Task: estimate the PBEsol ΔSCF on r2SCAN+rVV10 geometries result for a surface Hf atom (bonded to 5 O and N, and to N of the adsorbate; 1.2 Å below the adsorbate-free surface's top heavy atom) beside intact adsorbed N2H4 on aminated monoclinic HfO2(001), with 3.8 bridging NH2 and 3.8 bridging OH per nm² (coverage 0.95 per nm²) (remark: its lab check passed, but had no case like this; the surface is metastable, as it has a lower form; its calibration, in a metal, may not carry over; less sure for a transition metal in a compound).
Answer: Hf 4f7/2 core-level binding energy (CLBE, from the surface's pre-adsorption vacuum level, aligned to one measured peak) 20.23 eV

Q: What does DFT (PBEsol) give for Pca2₁ Hf0.5Zr0.5O2 with Mg on 6.25% and Ta on 12.5% of the cation sites (stress-free, one quasi-random Hf13Zr13Ta4Mg2O64 cell, single domain, axis 1 the long one and 3 along the polarization as counted from fluorite) (remark: not checked against measurements)?
A: The stiffness matrix element C44 is 81 GPa, the stiffness matrix element C55 is 80 GPa and the stiffness matrix element C66 is 118 GPa.

Q: What does PBEsol on rescaled r2SCAN geometries give for the Ti-Ti pair (Ti on Co's site) in Co in Fm-3m (108-site supercell, 3.44 Å apart, on lattice sites 3.51 Å apart, sharing 4 host neighbours, parallel moments) (remark: the same calculation in r2SCAN missed its lab check on indium's pairs in Cu and Ag)?
A: The binding energy (positive for attraction) is 0.052 eV.

Q: What does ωB97M-V/SMD//B3LYP-D4 give for acid hydrolysis of the Si–H bond in Si(OH)3-H by aqueous H3O⁺ (3 further explicit waters, etchant at 1 mol/L, associative path) (remark: this method missed its lab check; probably too high, as the hydronium must stay beside the bond)?
A: The gas-phase electronic contribution to the activation free energy at 25 °C is 37.0 kJ mol⁻¹, the continuum solvation contribution to the Gibbs energy of activation at 25 °C is 26.3 kJ mol⁻¹, the zero-point vibrational energy (ZPVE) contribution to the Gibbs energy of activation at 25 °C is 3.9 kJ mol⁻¹, the thermal enthalpy contribution to the Gibbs free energy of activation at 25 °C is -3.8 kJ mol⁻¹ and the contribution of the entropy of activation to ΔG‡ at 25 °C (−TΔS‡) is 57.6 kJ mol⁻¹.

Task: estimate the DD-r2SCAN result for a pair made of gallium replacing silicon and fluorine in an interstitial position in 4H-silicon carbide in P63mc (in its lowest form at each charge) (remark: not checked against measurements).
Answer: algebraically smallest eigenvalue of Pij, the elastic dipole tensor, in the 0 charge state (positive if the crystal expands) 11.6 eV, intermediate eigenvalue of the elastic dipole tensor in charge state 0 (positive for lattice expansion) 14.4 eV and maximum eigenvalue of the elastic dipole tensor Pij for q = 0 (positive = expansive) 35.8 eV

Task: estimate the r2SCAN meta-GGA result for an O atom (neighbours In at 2.12 Å (which has 6 O), In at 2.15 Å (3 O), In at 2.19 Å (6 O); 3.67 Å from the defect) at an O vacancy (charge 0; the missing O was bonded to 4 In; nearest metals In at 1.8 Å, In at 2.1 Å, In at 2.3 Å, In at 2.7 Å and Ga at 3.7 Å) in indium gallium oxide (amorphous, 2 In per 1 Ga) (remark: not checked against measurements; a learned potential made the glass; with the core hole its sign may differ).
Answer: initial-state O 1s binding energy relative to the average for oxygen in the defect-free film -0.03 eV and initial-state O 1s core-level binding energy shift relative to the same atom in the defect-free structure -0.37 eV

Q: What does rev-vdW-DF2 give for Hf(HN(CH3)2)(N(CH3)2)(NH2) adsorbed on Hf/N-terminated HfN(100)?
A: The closest Hf(ads)–N(surf) contact is 2.12 Å, the nearest-neighbour distance from adsorbate Hf to surface Hf is 3.10 Å, the closest N(ads)–Hf(surf) contact is 2.31 Å, the maximum Hf–N bond distance in the adsorbate is 2.43 Å and the maximum C–N bond distance in the adsorbate is 1.48 Å.

Task: estimate the PW6B95-D3(BJ)//ωB97X-D3(BJ) result for gas-phase silyl group transfer between ZrCl4 and Si2Cl6 producing Zr(SiCl3)Cl3 and SiCl4 (remark: not checked against measurements; an atom bridges the metal and another atom in the product).
Answer: ΔH_rxn at 298 K 93.5 kJ mol⁻¹

Q: What does r2SCAN ΔSCF give for a pair made of carbon replacing nitrogen and oxygen replacing nitrogen in h-boron nitride in P63/mmc (at the measured lattice, charge 0, atom: O with 3 B at 1.45 to 1.54 Å, part of the defect) (remark: such values missed their lab check)?
A: The ΔEB(O 1s) relative to O_N (q = +1) is -1.43 eV, the initial-state O 1s binding-energy shift with respect to the O_N defect with charge +1 is -1.38 eV and the final-state contribution to the O 1s core-level shift relative to O on the N site in charge state +1 is -0.05 eV.

Q: What does HSE06 hybrid DFT give for a rhodium substitutional in diamond (carbon) (net spin 0 μB at charge +1 and 1 μB at charge 0) (remark: such energies were too low in their lab check)?
A: The Eem for electron capture at q = +1 (vertical, if radiative) is 2.12 eV, the vertical defect-to-conduction-band transition energy, initial charge 0 is 2.74 eV, the vertical emission energy for radiative capture of a hole by the defect in charge state 0 is 2.55 eV and the vertical valence-band-to-defect transition energy, initial charge +1 is 3.18 eV.

Q: What does LAK on r2SCAN geometries give for an O atom (bonded to 3 In; 3.19 Å from the defect) at an O vacancy holding one H (charge +1; as H on metal; the missing O was bonded to 2 In and 2 Ga; nearest metals Ga at 1.9 Å, Ga at 2.4 Å, In at 2.4 Å, In at 2.8 Å and In at 3.4 Å) in amorphous In-Ga-Zn-O (In:Ga:Zn = 2:3:1) (remark: such values missed their lab check; a learned potential made the glass)?
A: The ¹⁷O quadrupole coupling C_Q (eQV_zz/h) is 5.86 MHz.

Q: What does r2SCAN ΔSCF give for a pair made of lithium replacing gallium and silicon replacing gallium in beta-gallium oxide (charge -1, on the Ga site with 4 O at 1.84 to 1.87 Å and the Ga site with 6 O at 1.94 to 2.07 Å, atom: Li with 6 O at 2.00 to 2.25 Å, part of the defect) (remark: such values missed their lab check, which had only other elements)?
A: The ΔEB(Li 1s) relative to Li_Ga (q = -2) is 0.54 eV, the initial-state Li 1s binding-energy shift with respect to the Li_Ga defect with charge -2 is 0.50 eV and the final-state contribution to the Li 1s core-level shift relative to Li on the Ga site in charge state -2 is 0.04 eV.

Q: What does HSE06 (partly with r2SCAN force constants) + T-matrix and Boltzmann transport give for arsenic replacing silicon in beta-silicon nitride in P63/m (charge -3, As relaxed off the site, like an interstitial beside a vacancy, no free-carrier scattering, 1e20 defects/cm³, averaged over directions) (remark: the same calculation in r2SCAN missed its lab check on dopants that give free carriers; the defect's scattering is probably a little low; this method makes the pure crystal's conductivity far too high; a defect's relative effect may be much too large)?
A: The reduction in lattice thermal conductivity at 300 K is 70 %.

Task: estimate the DFT-LDA result for anatase TiO2 co-doped with 1 In substituting for Ti and 1 interstitial H per 16 formula units (lowest arrangement found, stress-free, space group Pm, the ideal anatase cell's axes a ≤ b, single domain at 0 K and fixed strain) (remark: the same calculation in r2SCAN+rVV10 missed its lab check; the cell is polar, so this may be a frozen ferroelectric's response).
Answer: lowest principal static k-value 25.7, intermediate principal component of the diagonalized static dielectric tensor 52.3 and largest principal static dielectric constant 71.0

Q: What does r2SCAN+rVV10 give for a gain peak (mostly the antisymmetric deformation of CH3 bonded to C) in the infrared difference spectrum (after less before, reacting groups only, field normal to the surface, 20 cm-1 line width) of the step Ru(dmbd)(CO)3 → Ru(dmbd)(CO)2* + CO* (dmbd = 2,3-dimethylbutadiene) on adsorbate-free Mo(110) (1.1 nm² cell) (remark: such values missed their lab check in r2SCAN+rVV10; the product may have lower forms)?
A: The vibrational frequency in the harmonic approximation is 1480 cm⁻¹.

Task: estimate the RPBE-D3//r2SCAN+rVV10 result for CF adsorbed on Si(100)-(2×1) with one OH and one H per dimer, all OH on the same side of the row (coverage 0.85 per nm², intact) (remark: not checked against measurements; the surface is metastable, as it has a lower form; at best metastable, as a reacted form is lower in r2SCAN+rVV10).
Answer: E_ads (negative for stable adsorption) -1.01 eV